Simulation summary

At the HISS level, the (010) surface of IrPtGe2 (space group P21/m) (5.5 Å film) shows a theoretical energy band gap of 0.00 eV.

According to DFT-PBEsol, tetragonal AgAuLiO4P (space group I-4) has a theoretical energy band gap of 0.19 eV.

According to r2SCAN+rVV10, a La substitutional on Ba in orthorhombic BaNiO4Pd (space group Imma) (1 in 4) (remark: doubtful: the moment doesn't fit the electron count, so bands are partly filled on this k-mesh) has a theoretical E_LUMO − E_HOMO of 0.000 eV.

According to vdW-DF2, a Zn substitutional on Cu in orthorhombic CuRbS3U (space group Cmcm) (1 in 6) has a density of states within about 0.4 eV of the Fermi energy of 0.545 states/eV per atom, a spin polarization near the Fermi level of 98.57 %, a cell spin magnetic moment of 13 Bohr magnetons and a highest spin magnetic moment among all atomic sites of 2.160 Bohr magnetons.

According to DFT-HSE06, a neutral B vacancy (site 3 of 3) in orthorhombic B5Ir3Mo2 (space group Imm2) (50-atom cell, from the pure elements) (remark: doubtful: it includes the strain energy of another functional's geometry) has an E_form of 2.77 eV.

At the DFT-PBEsol level, monoclinic HfSe8Ti2V (space group P2/m) (remark: doubtful: it includes the strain energy of another functional's geometry) shows a ΔHf of -1.06 eV atom⁻¹.

At the DFT-PBEsol level, a neutral Te-on-Ag antisite (site 2 of 2) in Rb2Ag2ZrSe2Te2 (space group C2) (36-atom cell) (remark: doubtful) shows a cell spin magnetic moment of 0.499 Bohr magnetons and a highest spin magnetic moment among all atomic sites of 0.089 Bohr magnetons.

At the DFT-HSE06 level, the (10-10) face of rhombohedral MgPd4Sn2Y (space group R-3m) (6.7 Å film) shows a theoretical energy band gap of 0.00 eV.